Relaxed structures from a DFT study of Si on Ge's site in free-standing monolayer GeS (puckered)

They can include metastable forms and reference structures, such as a clean host or a free molecule. Learned potentials proposed many of the starting structures, and made any amorphous part.

A slab (Ge49S50Si, charge +2), relaxed in r2SCAN+rVV10:
100
Lattice="17.6653 0 0 0 23.0312 0 0 0 19" pbc="T T F"
Ge 3.567 22.828 8.008
Ge 17.633 22.827 8.008
S 1.768 3.075 8.14
Ge 10.599 4.62 8.192
Ge 7.188 4.675 8.158
Ge 14.011 4.675 8.156
Ge 3.686 4.808 8.161
Ge 17.513 4.809 8.16
Ge 7.069 23.021 8.197
Ge 10.6 23.001 8.213
Ge 14.131 23.022 8.197
Ge 3.543 9.174 8.317
Ge 7.063 9.17 8.327
Ge 10.6 9.203 8.331
Ge 14.136 9.169 8.325
Ge 17.657 9.173 8.316
Ge 0 18.285 8.306
Ge 3.534 18.285 8.306
Ge 7.06 18.338 8.326
Ge 14.14 18.338 8.326
Ge 10.6 18.373 8.327
S 5.347 3.091 8.354
S 15.853 3.091 8.352
Ge 3.536 13.718 8.357
Ge 7.073 13.726 8.363
Ge 10.6 13.722 8.365
Ge 14.127 13.726 8.362
Ge 17.663 13.718 8.357
S 8.858 2.989 8.476
S 12.341 2.99 8.475
S 1.767 21.353 8.488
S 5.287 7.515 8.596
S 15.913 7.514 8.594
S 1.768 7.551 8.582
S 8.836 7.572 8.598
S 12.363 7.571 8.597
S 1.767 16.704 8.647
S 5.286 21.384 8.573
S 8.805 21.419 8.57
S 12.394 21.419 8.57
S 15.913 21.386 8.574
S 1.767 12.11 8.666
S 5.306 12.119 8.678
S 8.833 12.112 8.682
S 12.367 12.112 8.682
S 15.894 12.118 8.677
S 5.305 16.723 8.662
S 15.895 16.723 8.662
S 8.836 16.773 8.683
S 12.364 16.773 8.683
Si 1.767 1.889 9.822
S 10.6 0.694 10.51
S 7.009 0.796 10.473
S 14.19 0.798 10.473
S 0.062 0.93 10.453
S 3.472 0.929 10.453
S 0.026 5.155 10.492
S 3.508 5.154 10.493
S 7.081 5.22 10.51
S 14.119 5.22 10.508
S 10.6 5.251 10.528
S -0.001 9.788 10.633
S 3.535 9.788 10.634
S 7.055 9.783 10.646
S 14.145 9.783 10.644
S 0.016 19.063 10.614
S 3.518 19.062 10.614
S 7.049 19.121 10.626
S 14.151 19.121 10.626
S 10.6 19.168 10.617
Ge 5.412 2.574 10.669
Ge 15.787 2.576 10.668
S 10.6 9.802 10.66
S -0.001 14.415 10.668
S 3.535 14.415 10.668
S 7.074 14.434 10.671
S 10.6 14.438 10.67
S 14.126 14.434 10.67
Ge 8.863 2.332 10.8
Ge 12.336 2.333 10.799
Ge 1.767 6.816 10.853
Ge 5.3 6.796 10.887
Ge 15.9 6.796 10.885
Ge 8.846 6.856 10.891
Ge 12.354 6.856 10.89
Ge 1.767 20.646 10.874
Ge 5.271 20.669 10.922
Ge 15.928 20.669 10.923
Ge 8.816 20.757 10.902
Ge 12.384 20.757 10.902
Ge 1.767 11.401 10.966
Ge 5.298 11.404 10.978
Ge 8.823 11.404 10.985
Ge 12.377 11.404 10.985
Ge 15.902 11.404 10.977
Ge 1.767 16.012 10.974
Ge 5.299 16.023 10.981
Ge 8.836 16.044 10.992
Ge 12.364 16.044 10.992
Ge 15.901 16.023 10.981

A slab (Ge49S50Si, charge +2), relaxed in r2SCAN+rVV10:
100
Lattice="17.6653 0 0 0 23.0312 0 0 0 19" pbc="T T F"
S 1.694 21.205 7.519
Ge 17.523 22.918 7.602
Ge 3.589 18.164 7.731
Ge -0.001 18.303 7.829
Ge 14.012 0.061 7.945
Ge 7.05 18.347 7.938
Ge 3.539 13.653 7.952
Ge 7.101 13.682 7.997
Ge 10.62 13.72 8.017
Ge 14.137 13.718 8.002
Ge 17.651 13.666 7.956
Ge 10.577 18.445 7.997
Ge 14.116 18.425 7.963
Ge 10.505 0.094 8.14
Ge 0.004 4.626 8.116
Ge 14.079 4.583 8.105
Ge 14.147 9.043 8.081
Ge 3.549 9.133 8.08
Ge 7.109 9.136 8.095
Ge 10.645 9.088 8.099
Ge 17.663 9.087 8.068
S 15.794 21.406 8.091
S 1.876 2.932 8.189
Ge 7.07 4.539 8.233
Ge 10.549 4.542 8.19
Ge 3.655 4.665 8.194
S 5.348 16.644 8.193
S 1.743 16.696 8.155
S 15.931 2.974 8.268
S 1.76 12.074 8.309
S 5.322 12.086 8.333
S 15.88 12.094 8.331
S 8.829 16.809 8.305
S 12.353 16.846 8.321
S 15.9 16.812 8.293
S 12.283 21.482 8.323
Ge 6.981 0.312 8.358
S 12.34 2.94 8.428
S 12.387 7.441 8.447
S 15.929 7.432 8.415
S 1.784 7.511 8.419
S 5.326 7.536 8.424
S 8.862 7.508 8.437
S 8.872 12.1 8.367
S 12.384 12.126 8.367
S 8.661 21.585 8.447
S 5.092 21.627 8.463
S 8.791 2.909 8.586
S 5.25 2.962 8.673
Ge 3.083 22.52 8.801
Si 2.076 1.499 9.75
Ge 1.908 20.562 9.877
S 0.173 0.517 10.004
S 3.51 18.954 10.062
S 3.522 14.422 10.247
S 0.084 19.271 10.163
S 14.215 0.669 10.279
S 7.078 14.44 10.299
S 17.662 14.431 10.253
S 10.61 14.498 10.311
S 14.142 14.501 10.301
S 7.001 19.101 10.264
S 10.559 19.172 10.305
S 14.174 19.185 10.262
S 0.055 5.147 10.42
S 14.176 5.137 10.436
S 3.539 9.838 10.378
S 7.09 9.841 10.394
S 10.636 9.818 10.395
S 14.154 9.792 10.368
S 17.663 9.82 10.359
Ge 15.863 20.861 10.438
S 10.601 0.645 10.487
Ge 16 2.271 10.526
S 10.612 5.216 10.492
S 3.544 5.3 10.48
S 7.091 5.317 10.502
Ge 1.76 16.02 10.515
Ge 5.295 16.015 10.536
Ge 1.757 11.443 10.641
Ge 8.826 16.073 10.621
Ge 12.372 16.108 10.627
Ge 15.926 16.053 10.607
Ge 12.341 20.762 10.626
S 6.932 0.742 10.682
Ge 12.399 2.258 10.734
Ge 15.936 6.765 10.73
Ge 1.745 6.877 10.734
Ge 8.873 11.442 10.688
Ge 12.405 11.421 10.681
Ge 15.897 11.425 10.653
Ge 5.312 11.453 10.664
Ge 5.22 20.557 10.715
Ge 8.764 20.738 10.693
Ge 12.415 6.791 10.765
Ge 5.317 6.944 10.753
Ge 8.89 6.905 10.764
Ge 8.839 2.256 10.916
Ge 5.36 2.685 11.048
S 3.141 1.721 11.481

A slab (Ge49S50Si, charge +2), relaxed in r2SCAN+rVV10:
100
Lattice="17.6653 0 0 0 23.0312 0 0 0 19" pbc="T T F"
Ge 17.578 22.664 7.871
S 1.875 3.161 8.234
Ge 14.108 22.975 8.18
Ge 10.572 0.037 8.301
Ge 10.613 4.597 8.33
Ge 14.072 4.668 8.262
Ge 3.737 4.828 8.329
Ge 17.613 4.811 8.292
Ge 17.63 18.215 8.346
Ge 7.036 0.231 8.422
S 15.935 3.09 8.372
Ge 7.165 4.63 8.35
Ge 14.152 9.148 8.441
Ge 0.01 9.179 8.436
Ge 3.532 18.234 8.375
Ge 7.018 18.316 8.363
Ge 14.092 18.31 8.358
Ge 10.552 18.383 8.387
S 1.709 21.088 8.442
Ge 3.241 22.738 8.416
Ge 3.572 9.204 8.459
Ge 7.114 9.193 8.472
Ge 10.638 9.17 8.465
Ge 3.544 13.7 8.479
Ge 7.083 13.705 8.49
Ge 10.595 13.721 8.482
Ge 14.112 13.725 8.469
Ge 17.66 13.711 8.465
S 15.833 21.267 8.512
S 12.383 2.977 8.554
S 5.325 3.054 8.637
S 12.332 21.426 8.59
S 8.712 21.54 8.649
S 8.862 2.964 8.659
S 12.397 7.531 8.735
S 15.936 7.517 8.713
S 1.797 7.574 8.709
S 5.335 7.573 8.745
S 8.869 7.559 8.735
S 1.764 16.668 8.717
S 5.299 16.686 8.749
S 15.85 16.682 8.719
S 5.135 21.611 8.673
S 1.769 12.109 8.796
S 5.316 12.106 8.813
S 8.846 12.105 8.821
S 12.358 12.118 8.809
S 15.887 12.126 8.793
S 8.793 16.785 8.774
S 12.305 16.773 8.759
Si 2.04 1.605 9.621
S 0.189 0.693 10.109
S 14.266 0.735 10.454
S 10.645 0.689 10.616
Ge 15.987 2.407 10.633
S 0.059 5.17 10.622
S 14.187 5.152 10.62
S 14.103 19.121 10.646
S 6.978 19.211 10.639
S 7.015 0.81 10.732
S 3.555 5.238 10.655
S 7.116 5.248 10.675
S 10.644 5.209 10.663
S 3.5 19.048 10.691
S 17.616 18.992 10.65
S 10.539 19.219 10.658
S 0.004 9.798 10.757
S 3.546 9.803 10.784
S 7.09 9.797 10.798
S 10.627 9.788 10.792
S 14.155 9.784 10.759
S 3.531 14.418 10.789
S 7.071 14.432 10.796
S 17.648 14.43 10.771
S 10.578 14.468 10.783
S 14.097 14.454 10.773
Ge 12.438 2.301 10.864
Ge 1.686 20.562 10.908
Ge 15.886 20.67 10.884
Ge 12.351 20.78 10.924
Ge 8.911 2.327 10.989
Ge 5.414 2.633 10.985
Ge 8.905 6.848 11.026
Ge 12.424 6.787 11.02
Ge 15.932 6.774 11.002
Ge 1.78 6.852 10.989
Ge 5.342 6.857 11.038
Ge 5.194 20.686 11.031
Ge 8.77 20.83 10.954
S 3.405 1.172 11.1
Ge 1.766 11.408 11.102
Ge 5.319 11.409 11.121
Ge 8.863 11.403 11.129
Ge 12.391 11.396 11.111
Ge 15.902 11.407 11.095
Ge 1.755 16.014 11.061
Ge 5.298 16.018 11.083
Ge 15.872 16.04 11.057
Ge 8.813 16.064 11.096
Ge 12.34 16.075 11.081

A slab (Ge49S50Si), relaxed in r2SCAN+rVV10:
100
Lattice="17.6653 0 0 0 23.0312 0 0 0 19" pbc="T T F"
Ge 3.325 22.873 7.649
Ge 17.587 22.725 7.706
Ge 3.559 18.301 8.004
Ge 17.623 18.284 7.997
S 1.698 21.123 7.963
Ge 14.098 22.963 8.02
Ge 0.044 4.629 8.149
Ge 14.132 4.574 8.142
Ge 3.543 13.743 8.144
Ge 17.656 13.744 8.129
Ge 14.085 18.334 8.083
Ge 7.024 18.41 8.143
Ge 7.068 4.5 8.234
Ge 10.586 4.532 8.21
Ge 3.648 4.606 8.187
Ge 10.634 9.143 8.206
Ge 14.149 9.13 8.195
Ge 0.013 9.155 8.184
Ge 3.555 9.179 8.197
Ge 7.097 9.175 8.211
Ge 7.082 13.749 8.183
Ge 10.59 13.756 8.188
Ge 14.113 13.758 8.167
Ge 10.56 18.408 8.152
S 15.807 21.261 8.241
Ge 10.54 23.024 8.16
Ge 6.951 0.105 8.286
S 1.858 3.008 8.27
S 15.961 2.986 8.297
S 1.76 16.718 8.335
S 12.387 2.938 8.44
S 5.325 16.72 8.413
S 15.848 16.71 8.389
S 12.307 16.765 8.447
S 12.318 21.397 8.396
S 8.86 7.549 8.497
S 12.392 7.517 8.511
S 15.926 7.527 8.494
S 1.79 7.564 8.493
S 5.325 7.579 8.507
S 1.767 12.145 8.461
S 5.314 12.143 8.488
S 8.843 12.137 8.51
S 15.883 12.15 8.468
S 12.355 12.15 8.498
S 8.793 16.817 8.478
S 8.734 21.464 8.47
S 5.273 2.918 8.642
S 8.836 2.916 8.565
S 5.133 21.587 8.559
Si 2.294 1.221 9.516
S 0.235 0.517 9.977
S 14.276 0.636 10.314
S 3.484 19.038 10.279
S 17.658 19.058 10.278
Ge 1.756 20.695 10.342
S 3.521 14.474 10.43
S 17.657 14.476 10.415
S 10.561 19.135 10.438
S 14.117 19.073 10.372
S 6.977 19.164 10.433
S 10.649 0.624 10.476
Ge 16.134 2.199 10.531
S 0.046 5.195 10.465
S 10.632 5.222 10.51
S 14.185 5.175 10.465
S 3.554 5.27 10.497
S 7.098 5.286 10.505
S 10.62 9.836 10.508
S 14.148 9.845 10.489
S 0.004 9.863 10.479
S 3.538 9.869 10.498
S 7.082 9.856 10.516
S 7.062 14.471 10.476
S 10.577 14.49 10.479
S 14.111 14.478 10.46
S 7.016 0.672 10.608
Ge 15.902 20.664 10.578
Ge 12.464 2.214 10.727
Ge 1.755 16.098 10.666
Ge 5.287 16.085 10.724
Ge 15.887 16.085 10.706
Ge 12.361 20.707 10.701
Ge 12.42 6.8 10.804
Ge 15.94 6.795 10.787
Ge 1.779 6.852 10.79
Ge 5.317 6.885 10.809
Ge 8.879 6.866 10.798
Ge 1.765 11.48 10.771
Ge 5.311 11.473 10.796
Ge 8.856 11.455 10.812
Ge 12.38 11.451 10.797
Ge 15.902 11.469 10.772
Ge 8.809 16.099 10.776
Ge 12.347 16.097 10.754
Ge 5.147 20.706 10.789
Ge 8.769 20.751 10.75
Ge 8.852 2.206 10.875
Ge 5.363 2.525 11.019
S 3.26 1.502 11.351

A slab (Ge49S50Si), relaxed in r2SCAN+rVV10:
100
Lattice="17.6653 0 0 0 23.0312 0 0 0 19" pbc="T T F"
Ge 10.601 4.549 8.237
Ge 0.013 4.559 8.244
Ge 3.522 4.558 8.242
Ge 7.07 4.56 8.23
Ge 14.132 4.561 8.232
Ge 0.002 9.159 8.234
Ge 3.531 9.159 8.234
Ge 7.069 9.156 8.234
Ge 10.6 9.153 8.241
Ge 14.131 9.157 8.236
Ge -0.002 13.763 8.228
Ge 3.536 13.763 8.227
Ge 7.071 13.764 8.233
Ge 10.6 13.765 8.238
Ge 14.129 13.764 8.235
Ge 3.537 18.359 8.208
Ge 7.069 18.375 8.226
Ge 10.6 18.382 8.235
Ge 14.131 18.375 8.227
Ge 17.663 18.359 8.209
Ge 0.007 22.948 8.153
Ge 3.527 22.949 8.153
Ge 7.06 22.991 8.224
Ge 10.6 22.994 8.232
Ge 14.139 22.991 8.224
S 1.767 2.927 8.546
S 8.83 2.944 8.534
S 12.371 2.945 8.535
S 5.295 2.956 8.518
S 15.904 2.958 8.522
S 8.833 7.545 8.542
S 12.366 7.546 8.543
S 1.767 7.554 8.544
S 5.3 7.552 8.53
S 15.9 7.551 8.533
S 1.767 12.158 8.532
S 5.303 12.157 8.533
S 8.836 12.156 8.539
S 12.364 12.156 8.541
S 15.896 12.158 8.536
S 1.767 16.755 8.516
S 5.307 16.76 8.525
S 8.836 16.772 8.538
S 12.364 16.772 8.539
S 15.892 16.76 8.526
S 1.767 21.341 8.479
S 5.3 21.369 8.509
S 8.83 21.387 8.531
S 12.37 21.387 8.531
S 15.9 21.368 8.508
S 0.065 0.671 10.445
S 3.47 0.671 10.446
S 10.6 0.65 10.535
S 7.037 0.652 10.525
S 14.163 0.65 10.526
S 0.001 5.246 10.543
S 3.534 5.246 10.541
S 7.061 5.242 10.533
S 10.6 5.24 10.54
S 14.138 5.244 10.536
S 0 9.857 10.535
S 3.535 9.857 10.535
S 7.066 9.853 10.535
S 10.599 9.85 10.541
S 14.133 9.853 10.537
S 0 14.463 10.528
S 3.535 14.463 10.527
S 7.068 14.464 10.534
S 10.6 14.466 10.539
S 14.131 14.464 10.536
S 0.003 19.063 10.507
S 3.532 19.063 10.507
S 7.062 19.081 10.526
S 10.599 19.086 10.533
S 14.138 19.081 10.527
Si 1.767 2.175 10.721
Ge 5.257 2.263 10.815
Ge 8.819 2.252 10.835
Ge 12.382 2.25 10.836
Ge 15.944 2.261 10.818
Ge 8.831 6.847 10.842
Ge 12.368 6.848 10.843
Ge 1.767 6.851 10.847
Ge 5.295 6.855 10.833
Ge 15.905 6.855 10.835
Ge 1.767 11.464 10.835
Ge 5.301 11.463 10.836
Ge 8.833 11.459 10.84
Ge 12.366 11.458 10.842
Ge 15.898 11.463 10.838
Ge 1.768 16.071 10.822
Ge 5.301 16.071 10.828
Ge 8.833 16.073 10.838
Ge 12.366 16.073 10.839
Ge 15.899 16.071 10.83
Ge 1.768 20.673 10.792
Ge 5.288 20.681 10.813
Ge 8.828 20.691 10.831
Ge 12.371 20.691 10.831
Ge 15.913 20.68 10.812

A slab (Ge49S50Si, charge +1, net moment 1 μB), relaxed in r2SCAN+rVV10:
100
Lattice="17.6653 0 0 0 23.0312 0 0 0 19" pbc="T T F"
Ge 3.604 4.657 8.138
Ge 17.595 4.657 8.137
Ge 3.543 22.916 8.096
Ge 17.658 22.914 8.095
Ge 7.127 4.609 8.154
Ge 10.6 4.581 8.178
Ge 14.071 4.609 8.152
Ge 3.536 9.164 8.246
Ge 17.663 9.164 8.245
Ge 0 18.326 8.25
Ge 3.535 18.326 8.249
Ge 7.064 22.999 8.197
Ge 10.6 22.991 8.205
Ge 14.136 22.998 8.196
S 1.767 2.978 8.271
Ge 7.065 9.166 8.251
Ge 10.599 9.183 8.252
Ge 14.134 9.167 8.251
Ge 3.537 13.744 8.278
Ge 7.071 13.748 8.284
Ge 10.6 13.748 8.289
Ge 14.128 13.748 8.284
Ge 17.663 13.744 8.278
Ge 7.063 18.36 8.269
Ge 10.6 18.38 8.276
Ge 14.137 18.36 8.269
S 5.324 3.005 8.401
S 15.874 3.006 8.4
S 8.844 2.962 8.472
S 12.355 2.961 8.472
S 1.767 7.544 8.526
S 5.294 7.536 8.531
S 15.905 7.537 8.529
S 8.835 7.56 8.531
S 12.363 7.562 8.53
S 1.767 21.365 8.488
S 5.287 21.386 8.542
S 8.818 21.397 8.541
S 12.381 21.396 8.54
S 15.914 21.385 8.54
S 1.767 12.137 8.58
S 5.304 12.139 8.586
S 8.834 12.138 8.593
S 12.365 12.138 8.593
S 15.895 12.139 8.586
S 1.768 16.732 8.574
S 5.305 16.745 8.586
S 15.895 16.745 8.586
S 8.834 16.776 8.603
S 12.365 16.776 8.602
Si 1.766 2.118 10.246
S 0.064 0.809 10.422
S 3.468 0.807 10.423
S 7.025 0.724 10.484
S 10.601 0.677 10.502
S 14.175 0.723 10.482
S 0.016 5.177 10.458
S 3.517 5.177 10.459
S 7.072 5.23 10.48
S 10.6 5.245 10.495
S 14.126 5.232 10.478
S 0.001 9.817 10.555
S 3.532 9.816 10.555
S 7.06 9.813 10.564
S 10.599 9.822 10.57
S 14.139 9.813 10.564
S 0 14.437 10.586
S 3.534 14.437 10.585
S 7.069 14.447 10.59
S 14.13 14.447 10.59
S 10.6 14.452 10.593
S 0.011 19.068 10.553
S 3.523 19.068 10.553
S 7.053 19.103 10.571
S 10.6 19.126 10.572
S 14.147 19.104 10.57
Ge 5.339 2.423 10.718
Ge 15.86 2.423 10.718
Ge 8.842 2.3 10.788
Ge 12.36 2.298 10.788
Ge 1.766 6.81 10.804
Ge 5.292 6.811 10.818
Ge 15.907 6.812 10.817
Ge 8.838 6.851 10.826
Ge 12.361 6.853 10.825
Ge 1.767 20.664 10.828
Ge 1.767 11.427 10.878
Ge 5.297 11.427 10.884
Ge 8.828 11.426 10.892
Ge 12.371 11.426 10.892
Ge 15.902 11.427 10.884
Ge 1.767 16.039 10.889
Ge 5.299 16.045 10.895
Ge 15.901 16.045 10.896
Ge 8.833 16.057 10.905
Ge 12.367 16.057 10.905
Ge 5.279 20.677 10.862
Ge 8.823 20.725 10.858
Ge 12.378 20.725 10.857
Ge 15.921 20.678 10.861

A slab (Ge49S50Si, charge +1, net moment 1 μB), relaxed in r2SCAN+rVV10:
100
Lattice="17.6653 0 0 0 23.0312 0 0 0 19" pbc="T T F"
Ge 17.571 22.708 7.733
Ge 3.271 22.791 7.934
Ge 17.62 18.243 8.087
Ge 3.544 18.272 8.127
S 1.698 21.105 8.113
Ge 14.094 22.975 8.051
Ge 10.546 0.019 8.185
S 1.876 3.059 8.226
Ge 10.603 4.563 8.229
Ge 14.112 4.61 8.165
Ge 0.012 4.691 8.195
Ge 3.687 4.701 8.226
Ge 3.543 13.719 8.241
Ge 17.657 13.725 8.227
Ge 14.083 18.321 8.151
Ge 7.019 18.369 8.195
Ge 10.552 18.399 8.209
Ge 6.981 0.168 8.318
S 15.957 3.019 8.306
Ge 7.113 4.563 8.252
Ge 14.155 9.132 8.262
Ge 0.014 9.158 8.257
Ge 3.561 9.185 8.271
Ge 7.107 9.182 8.28
Ge 10.643 9.153 8.274
Ge 7.082 13.725 8.268
Ge 10.592 13.739 8.269
Ge 14.113 13.741 8.251
S 15.812 21.265 8.304
S 12.317 21.414 8.438
S 12.388 2.953 8.458
S 1.762 16.695 8.451
S 5.309 16.707 8.513
S 15.843 16.694 8.482
S 12.301 16.769 8.535
S 8.715 21.504 8.513
S 8.848 2.941 8.574
S 5.298 2.981 8.617
S 12.398 7.518 8.57
S 15.934 7.516 8.555
S 1.794 7.561 8.557
S 5.331 7.576 8.57
S 8.869 7.554 8.557
S 1.767 12.127 8.563
S 5.314 12.123 8.583
S 8.844 12.121 8.598
S 12.357 12.135 8.588
S 15.884 12.137 8.565
S 8.788 16.803 8.561
S 5.123 21.61 8.597
Si 2.177 1.386 9.549
S 0.216 0.573 9.999
S 14.271 0.671 10.341
S 3.482 19.04 10.422
S 17.636 19.029 10.377
S 14.108 19.095 10.44
S 10.645 0.653 10.503
S 0.055 5.179 10.512
S 10.641 5.218 10.542
S 14.189 5.162 10.501
S 3.561 5.259 10.541
S 7.114 5.284 10.545
S 3.523 14.448 10.539
S 14.104 14.469 10.55
S 17.651 14.455 10.522
S 6.971 19.182 10.481
S 10.547 19.172 10.49
Ge 1.715 20.634 10.542
S 7.012 0.737 10.634
Ge 16.074 2.274 10.551
S 0.005 9.835 10.562
S 3.542 9.84 10.581
S 7.087 9.83 10.595
S 10.625 9.816 10.586
S 14.153 9.818 10.566
S 7.064 14.451 10.567
S 10.576 14.48 10.565
Ge 15.891 20.667 10.655
Ge 12.454 2.251 10.755
Ge 15.938 6.785 10.847
Ge 1.781 6.853 10.848
Ge 1.752 16.058 10.79
Ge 5.29 16.051 10.835
Ge 12.342 16.088 10.849
Ge 15.879 16.066 10.81
Ge 12.353 20.739 10.754
Ge 8.766 20.784 10.801
Ge 8.88 2.263 10.891
Ge 12.426 6.795 10.862
Ge 5.334 6.883 10.87
Ge 8.899 6.87 10.857
Ge 1.766 11.449 10.873
Ge 5.316 11.444 10.893
Ge 8.861 11.432 10.904
Ge 12.386 11.428 10.89
Ge 15.902 11.443 10.871
Ge 8.808 16.081 10.869
Ge 5.163 20.683 10.866
Ge 5.401 2.588 10.983
S 3.321 1.378 11.267

A slab (Ge49S50Si, charge +2), relaxed in HSE06:
100
Lattice="17.7165 0 0 0 23.2662 0 0 0 19" pbc="T T F"
Ge 3.567 23.038 7.988
Ge 17.692 23.038 7.987
Ge 7.084 0.014 8.192
Ge 10.63 0.001 8.211
Ge 14.177 0.012 8.191
S 1.772 3.171 8.155
Ge 10.63 4.706 8.19
Ge 7.22 4.773 8.166
Ge 14.04 4.774 8.166
Ge 3.705 4.92 8.18
Ge 17.555 4.921 8.181
S 5.365 3.198 8.343
S 15.895 3.199 8.343
Ge 3.555 9.284 8.331
Ge 7.088 9.278 8.337
Ge 10.63 9.309 8.349
Ge 14.172 9.278 8.335
Ge 17.705 9.284 8.33
Ge -0.001 18.453 8.313
Ge 3.545 18.453 8.314
Ge 7.081 18.513 8.332
Ge 14.179 18.514 8.332
Ge 10.63 18.552 8.336
Ge 3.547 13.854 8.38
Ge 7.093 13.862 8.385
Ge 10.63 13.859 8.387
Ge 14.167 13.862 8.384
Ge 17.714 13.854 8.379
S 8.885 3.074 8.465
S 12.375 3.075 8.465
S 1.772 21.565 8.492
S 5.305 7.621 8.6
S 15.956 7.621 8.599
S 1.772 7.66 8.589
S 8.862 7.675 8.611
S 12.397 7.676 8.61
S 5.307 21.63 8.578
S 15.953 21.628 8.578
S 8.83 21.688 8.575
S 12.43 21.687 8.575
S 1.772 12.246 8.691
S 8.859 12.25 8.707
S 12.401 12.249 8.707
S 5.321 12.255 8.701
S 15.939 12.254 8.7
S 1.772 16.877 8.673
S 5.323 16.9 8.688
S 15.937 16.901 8.687
S 8.863 16.957 8.71
S 12.397 16.957 8.71
Si 1.772 1.895 9.757
S 14.234 0.869 10.45
S 0.064 0.97 10.41
S 3.478 0.971 10.413
S 10.631 0.758 10.496
S 7.026 0.87 10.451
S 0.015 5.267 10.508
S 3.529 5.266 10.508
S 7.102 5.305 10.518
S 10.63 5.336 10.527
S 14.158 5.306 10.517
Ge 5.424 2.65 10.648
Ge 15.837 2.648 10.647
S 3.546 9.901 10.646
S 17.714 9.901 10.645
S 0.012 19.272 10.609
S 3.532 19.272 10.609
S 7.072 19.346 10.617
S 14.187 19.346 10.616
S 10.63 19.403 10.607
S 7.076 9.898 10.654
S 10.63 9.918 10.674
S 14.184 9.898 10.652
S 3.546 14.571 10.685
S 7.095 14.591 10.687
S 10.63 14.597 10.686
S 14.166 14.591 10.686
S 17.714 14.571 10.684
Ge 8.889 2.399 10.781
Ge 12.372 2.399 10.781
Ge 1.772 6.924 10.859
Ge 5.326 6.898 10.89
Ge 8.875 6.941 10.898
Ge 12.386 6.942 10.897
Ge 15.934 6.899 10.889
Ge 1.772 20.848 10.876
Ge 5.285 20.882 10.922
Ge 15.975 20.881 10.922
Ge 8.84 20.986 10.897
Ge 12.42 20.986 10.897
Ge 1.772 11.513 10.982
Ge 5.314 11.517 10.993
Ge 8.848 11.519 11.002
Ge 12.413 11.518 11.002
Ge 15.946 11.517 10.992
Ge 1.772 16.166 10.994
Ge 5.315 16.178 11.001
Ge 8.861 16.2 11.013
Ge 12.399 16.2 11.013
Ge 15.945 16.178 11.001

A slab (Ge49S50Si, charge +2), relaxed in HSE06:
100
Lattice="17.7165 0 0 0 23.2662 0 0 0 19" pbc="T T F"
S 1.697 21.436 7.534
Ge 17.571 23.158 7.604
Ge 3.587 18.32 7.759
Ge 17.709 18.486 7.897
Ge 14.037 0.086 7.96
Ge 3.544 13.799 8
Ge 7.114 13.834 8.046
Ge 17.696 13.816 8.011
Ge 7.068 18.53 7.989
Ge 14.155 18.635 8.041
Ge 14.112 4.642 8.084
Ge 0.006 4.67 8.09
Ge 14.184 9.143 8.071
Ge 3.552 9.235 8.075
Ge 7.127 9.238 8.088
Ge 10.672 9.189 8.093
Ge 17.709 9.187 8.061
Ge 10.647 13.873 8.068
Ge 14.173 13.866 8.053
Ge 10.604 18.645 8.064
S 15.828 21.665 8.117
Ge 10.518 0.132 8.167
S 1.889 2.967 8.178
S 15.97 3.03 8.25
Ge 7.092 4.616 8.225
Ge 10.574 4.598 8.17
Ge 3.658 4.724 8.175
S 1.734 16.874 8.232
S 1.759 12.221 8.348
S 5.36 16.827 8.262
Ge 6.981 0.36 8.395
S 12.371 2.995 8.416
S 12.419 7.539 8.43
S 15.969 7.529 8.392
S 1.783 7.607 8.402
S 5.337 7.635 8.4
S 8.885 7.607 8.423
S 5.333 12.232 8.37
S 15.922 12.241 8.374
S 8.893 12.253 8.406
S 12.414 12.274 8.408
S 8.855 17.007 8.384
S 15.937 17.021 8.398
S 12.388 17.06 8.415
S 12.3 21.75 8.355
S 5.085 21.887 8.527
S 8.666 21.866 8.491
S 8.809 2.972 8.575
S 5.272 3.044 8.665
Ge 3.061 22.745 8.861
Si 2.077 1.532 9.735
Ge 1.911 20.767 9.855
S 0.17 0.562 9.99
S 3.508 19.171 10.073
S 0.079 19.534 10.214
S 14.253 0.725 10.282
S 3.528 14.572 10.296
S 7.093 14.598 10.346
S 17.709 14.584 10.311
S 7.012 19.338 10.296
S 14.206 19.462 10.317
S 0.044 5.225 10.386
S 14.212 5.213 10.407
S 3.545 9.936 10.374
S 7.106 9.94 10.39
S 10.661 9.92 10.39
S 14.19 9.89 10.361
S 17.71 9.917 10.355
S 10.637 14.66 10.36
S 14.175 14.656 10.351
S 10.576 19.433 10.351
S 10.624 0.717 10.501
Ge 16.044 2.328 10.509
S 10.64 5.295 10.464
S 3.552 5.386 10.454
S 7.107 5.405 10.488
Ge 15.897 21.141 10.468
Ge 1.764 16.167 10.584
Ge 5.303 16.165 10.599
S 6.945 0.836 10.706
Ge 12.431 2.325 10.724
Ge 15.977 6.842 10.699
Ge 12.448 6.868 10.741
Ge 1.739 6.953 10.711
Ge 5.326 7.035 10.726
Ge 8.917 6.988 10.745
Ge 1.757 11.534 10.663
Ge 5.323 11.546 10.685
Ge 8.893 11.537 10.709
Ge 12.437 11.514 10.704
Ge 15.939 11.515 10.677
Ge 8.846 16.229 10.687
Ge 15.966 16.195 10.694
Ge 12.404 16.261 10.703
Ge 8.768 20.991 10.728
Ge 12.357 21.034 10.658
Ge 5.212 20.775 10.751
Ge 8.859 2.339 10.912
Ge 5.35 2.776 11.045
S 3.139 1.784 11.466
